Simulation summary

With r2SCAN+D3(BJ), we obtain for Zn5ZrMg4(110) in P4/mmm (6.8 Å slab) (remark: doubtful: it includes the strain energy of another functional's geometry) a surface energy per unit area of 1.26 J m⁻².